Simulation summary

crystal & case & theory & remark & ΔEB(Lu 4d) relative to Lu_Hf (q = -1) [eV] & initial-state contribution to the Lu 4d core-level shift relative to substitutional Lu on the Hf site in charge state -1 [eV] & core-hole screening contribution to the Lu 4d binding-energy shift with respect to substitutional Lu_Hf with charge -1 [eV] \\
\hline
monoclinic HfO2 & nearest-neighbor Lu_Hf–Ti_Hf pair, charge -1, atom: Lu with 7 O at 2.14 to 2.33 Å, part of the defect & r2SCAN ΔSCF & such values missed their lab check, which had only other elements & 0.16 & 0.18 & -0.02 \\